Calculated properties

Within PBEsol, Ti₂Te (100) (#12) (14.1 Å thin film) is found to have a surface energy per unit area of 0.8 J/m2.
Within HSE06, PdMgSr (100) (#62) (15.0 Å thin film) (remark: doubtful: it includes the strain energy of another functional's geometry) is found to have a surface energy per unit area of 0.8 J/m2.
Within r2SCAN, In₂Y₆C (111) (#225) (22.4 Å thin film) is found to have a surface energy per unit area of 1.0 J/m2.
La₆CSb₂ (111) (#225) (17.3 Å thin film) was studied in MACE-MPA-0 (machine-learned potential), where its surface energy per unit area equals 0.4 J/m2.
PtIrZr₂Si₂ (100) (#31) (7.8 Å thin film) was studied in PET-OMAD-S (machine-learned potential), where its surface energy per unit area equals 2.4 J/m2.
Within r2SCAN+rVV10, BiGaPt₂Zr₂ (110) (#122) (11.2 Å thin film) is found to have a surface energy per unit area of 1.9 J/m2.
PbCs₂SbH (010) (#11) (11.6 Å thin film) was studied in rMS-RPBEl (remark: doubtful: it includes the strain energy of another functional's geometry), where its surface energy per unit area equals 0.2 J/m2.
CaRb₂Br₄ (010) (#12) (10.8 Å thin film) was studied in r2SCAN+rVV10+SOC (remark: doubtful: it includes the strain energy of another functional's geometry), where its surface energy per unit area equals 0.4 J/m2.